DFT results

Q: What does PW91 give for cubic Y-Sn compound YSn3 (space group Fm-3m) (remark: doubtful: the cell is unstable against strain in DFT)?
A: The elastic stiffness coefficient c11 is 16.96 GPa, the elastic stiffness coefficient c12 is 70.66 GPa and the elastic stiffness coefficient c44 is 7.30 GPa.